{"compound": "a-SiO₂", "system": "reaction Si-O + HBr → Si-Br + H-O of one molecule with one Si-O bond, breaking one 1.63 Å bond, chosen for its low saddle-point energy, between an attacked Si with 4 O ligands and a leaving O linking 2 Si at an angle of 122°", "method": "r2SCAN on r2SCAN+rVV10 geometries", "remark": "not checked against measurements; a learned potential made the glass", "reactant complex energy with respect to the isolated molecule and the empty glass [eV]": -0.22}
{"compound": "organosilicate glass (SiCOH) with CH3/Si = 2/3 (Si₂₇C₁₈O₄₅H₅₄ model)", "system": "reaction Si-CH3 + NH3 → Si-NH2 + CH4 of one molecule with one Si-CH3 bond, one bond selected for low E_product, r = 1.83 Å, θ(Si–C–X) = 110°/111°/113°, nearest neighbors of attacked Si: 3 O and 1 C, of leaving C: 3 H and 1 Si", "method": "r2SCAN on r2SCAN+rVV10 geometries", "remark": "not checked against measurements; the glass is a bond-switching model", "reactant complex energy with respect to the isolated molecule and the empty glass [eV]": -0.05}
{"compound": "amorphous Si3N4", "system": "reaction Si-N + NH3 → Si-NH2 + H-N of one molecule with one Si-N bond, at one 1.8 Å bond picked for a low transition state, with the attacked Si bonded to 4 N, and the leaving N to 3 Si at angles of 114° and 115° to the bond", "method": "PBE0-D3(BJ) on r2SCAN+rVV10 geometries", "remark": "not checked against measurements; a learned potential made the glass; other bonds change too", "reactant complex energy with respect to the isolated molecule and the empty glass [eV]": -0.92}
{"compound": "hydrogenated amorphous silicon carbon nitride (SiCN:H) with 39 at.% H (model composition Si₃₆N₂₂C₂₈H₅₄)", "system": "reaction Si-C + NH3 → Si-NH2 + H-C of one molecule with one Si-C bond, a single 1.92 Å bond, picked for its low TS energy, between the attacked Si (bound to 2 N, 2 C) and the leaving C (bound to 1 H, 3 Si, angles to the bond 93°, 102°, 146°)", "method": "PBE0-D3(BJ) on r2SCAN+rVV10 geometries", "remark": "not checked against measurements; the glass is a bond-switching model", "reactant complex energy with respect to the isolated molecule and the empty glass [eV]": -0.44}
{"compound": "a-Hf₂Si₂O₅N₂", "system": "reaction Si-O + H2O → Si-OH + H-O of one molecule with one Si-O bond, reaction at one typical bond 1.7 Å long, with 3 O and 1 N around the attacked silicon and 2 Si and 1 Hf around the outgoing oxygen, whose remaining bonds lie 121° and 127° from the reacting bond", "method": "rev-vdW-DF2 on r2SCAN+rVV10 geometries", "remark": "not checked against measurements; a learned potential made the glass; other bonds change too; the search is unsure in glasses with a metal", "reactant complex energy with respect to the isolated molecule and the empty glass [eV]": 0.16}
{"compound": "borophosphosilicate glass (Si₂₈B₆P₄O₇₅, B:P:Si = 3:2:14)", "system": "reaction Si-O + NH3 → Si-NH2 + H-O of one molecule with one Si-O bond, site selected as typical, Si–O distance 1.61 Å, first shell of 4 O for the attacked Si and 2 Si for the leaving O, Si–O–Si = 139°", "method": "r2SCAN+rVV10", "remark": "not checked against measurements; the glass is a bond-switching model", "reactant complex energy with respect to the isolated molecule and the empty glass [eV]": -0.51}
{"compound": "phosphosilicate glass (PSG) with P:Si = 1:8 (Si₃₂P₄O₇₄ model)", "system": "reaction P-O + HCl → P-Cl + H-O of one molecule with one P-O bond, breaking one 1.6 Å bond, chosen for its low saddle-point energy, between an attacked P with 4 O ligands and a leaving O linking 2 P at an angle of 133°", "method": "PBE0-D3(BJ) on r2SCAN+rVV10 geometries", "remark": "not checked against measurements; the glass is a bond-switching model", "reactant complex energy with respect to the isolated molecule and the empty glass [eV]": -0.25}
{"compound": "non-crystalline SiBCN with 8 atom % H (represented by Si₂₈B₂₄N₅₄C₈H₁₀)", "system": "reaction Si-N + H2 → Si-H + H-N of one molecule with one Si-N bond, one bond picked for low TS energy, r = 1.86 Å, attacked Si coordination: 3 N + 1 C, leaving N coordination: 3 Si (107°, 119° to the bond)", "method": "r2SCAN on r2SCAN+rVV10 geometries", "remark": "not checked against measurements; the glass is a bond-switching model; this glass's gap and easiest reactions may be those of defects", "reactant complex energy with respect to the isolated molecule and the empty glass [eV]": 0.10}
{"compound": "silicon-rich hydrogenated amorphous silicon nitride (SiN:H) with 13% H (modelled as Si52N56H16)", "system": "reaction Si-Si + H2O → Si-OH + H-Si of one molecule with one Si-Si bond, at one 2.6 Å bond picked for a low transition state, with the attacked Si bonded to 2 N and 2 Si, and the leaving Si to 1 N and 3 Si at angles of 109°, 112° and 126° to the bond", "method": "r2SCAN+rVV10", "remark": "not checked against measurements; the glass is a bond-switching model", "reactant complex energy with respect to the isolated molecule and the empty glass [eV]": -0.73}
{"compound": "hydrogen-free silicon oxycarbide glass with 9 atomic percent carbon (simulated as Si₄₂C₁₀O₆₄)", "system": "reaction Si-C + H2 → Si-H + H-C of one molecule with one Si-C bond, at a 1.92 Å scissile bond chosen as representative, where the attacked silicon has 2 O and 2 C ligands and the leaving carbon binds 4 Si, its other bonds at 100°, 110° and 113° to this one", "method": "r2SCAN on r2SCAN+rVV10 geometries", "remark": "not checked against measurements; the glass is a bond-switching model", "reactant complex energy with respect to the isolated molecule and the empty glass [eV]": 1.55}
{"compound": "amorphous hydrogenated silicon nitride (SiN:H) with 20 atomic percent hydrogen (simulation cell Si₄₄N₆₂H₂₆)", "system": "reaction Si-N + H2S → Si-SH + H-N of one molecule with one Si-N bond, at one 1.79 Å bond picked for a low transition state, with the attacked Si bonded to 1 H and 3 N, and the leaving N to 1 H and 2 Si at angles of 119° and 126° to the bond", "method": "PBE0-D3(BJ) on r2SCAN+rVV10 geometries", "remark": "not checked against measurements; the glass is a bond-switching model; includes a lasting rearrangement of the glass", "reactant complex energy with respect to the isolated molecule and the empty glass [eV]": -0.17}
{"compound": "organosilicate glass (SiCOH) with one methyl group to each Si (modelled as Si22C22O33H66)", "system": "reaction Si-O + H2 → Si-H + H-O of one molecule with one Si-O bond, at one 1.64 Å bond picked as typical, with the attacked Si bonded to 2 O and 2 C, and the leaving O to 2 Si at an angle of 149° to the bond", "method": "r2SCAN on r2SCAN+rVV10 geometries", "remark": "not checked against measurements; the glass is a bond-switching model", "reactant complex energy with respect to the isolated molecule and the empty glass [eV]": 0.12}
{"compound": "Si₄₀C₄₄H₆₀ model of a-SiC:H at 42 at% H", "system": "reaction Si-C + HF → Si-F + H-C of one molecule with one Si-C bond, at a 1.95 Å scissile bond chosen as representative, where the attacked silicon has 1 H and 3 C ligands and the leaving carbon binds 4 Si, its other bonds at 108°, 109° and 110° to this one", "method": "r2SCAN+rVV10", "remark": "not checked against measurements; the glass is a bond-switching model", "reactant complex energy with respect to the isolated molecule and the empty glass [eV]": -0.14}
{"compound": "amorphous SrTiO3", "system": "reaction Sr-O + H2O → Sr-OH + H-O of one molecule with one Sr-O bond, at one 2.41 Å bond picked for a low product, with the attacked Sr bonded to 7 O, and the leaving O to 1 Ti and 3 Sr at angles of 98°, 112° and 116° to the bond", "method": "PBE0-D3(BJ) on r2SCAN+rVV10 geometries", "remark": "not checked against measurements; a learned potential made the glass; other bonds change too; the search is unsure in glasses with a metal", "reactant complex energy with respect to the isolated molecule and the empty glass [eV]": -1.23}
{"compound": "a-HfSiO₄", "system": "reaction Hf-O + NH3 → Hf-NH2 + H-O of one molecule with one Hf-O bond, breaking one 1.93 Å bond, chosen for its low saddle-point energy, between an attacked Hf with 6 O ligands and a leaving O linking 2 Hf at an angle of 144°", "method": "r2SCAN on r2SCAN+rVV10 geometries", "remark": "not checked against measurements; a learned potential made the glass; other bonds change too; the search is unsure in glasses with a metal", "reactant complex energy with respect to the isolated molecule and the empty glass [eV]": -0.43}
{"compound": "amorphous SiO₂ with one OH group per six Si atoms (Si₃₆O₇₅H₆ model)", "system": "reaction Si-O + H2 → Si-H + H-O of one molecule with one Si-O bond, breaking one 1.63 Å bond, chosen for its low saddle-point energy, between an attacked Si with 4 O ligands and a leaving O linking 2 Si at an angle of 138°", "method": "r2SCAN on r2SCAN+rVV10 geometries", "remark": "not checked against measurements; the glass is a bond-switching model", "reactant complex energy with respect to the isolated molecule and the empty glass [eV]": -0.02}